With r2SCAN, we obtain for NaPdF₄ (P2₁/c) a maximum altermagnetic spin splitting of 0.11 eV, an avg. altermagnetic splitting ΔE_avg of 0.019 eV and an altermagnetic (AM) stabilisation energy ΔE = min(E_non-AM) − min(EAM) of 0.0 meV per magnetic atom.
With r2SCAN+rVV10, we obtain for TlLuHgSe₃ (Cmcm) a magnetic moment of 0.00 μ_B/atom.
Calculations on Lu₂CrF₈ (Cmmm) with r2SCAN+U yield a volume of 19.8 Å³/atom.
Calculations on TlSnF₃ (Pc) with r2SCAN+rVV10 yield a bulk elastic modulus of 22 GPa.